Calculations on the B<sub>C</sub>–B<sub>C</sub> complex in diamond (C) (charge -1, spin 1/2, about D3d symmetry, nucleus: C with 4 C at 1.54 Å, 4.95 Å from the atom with the most spin, mean of 6 alike) with r2SCAN on HSE06 geometries (remark: in a test radical the isotropic part was over 25% off the all-electron value) yield an isotropic ¹³C hyperfine coupling constant of 2.20 MHz and a dipolar part of the ¹³C hyperfine interaction, (A∥ − A<sub>iso</sub>)/2 of 0.62 MHz.
Calculations on the V<sub>Si</sub>–S<sub>C</sub> complex in 4H-SiC (4H polytype, charge 0, spin 1, on the hexagonal site of C and the hexagonal site of Si, about Cs symmetry, nucleus: C with 3 Si at 1.83 Å, with the most spin, mean of 2 alike) with HSE06 yield an isotropic ¹³C hyperfine coupling constant of 55.9 MHz, a dipolar part of the ¹³C hyperfine interaction, (A∥ − A<sub>iso</sub>)/2 of 24.8 MHz, a ∫(ρ↑ − ρ↓) dV over the atom's Voronoi cell of 0.564 electrons, a PAW-sphere s spin population of the atom of 0.025 electrons and a p contribution to the site's PAW-sphere spin magnetisation of 0.284 electrons.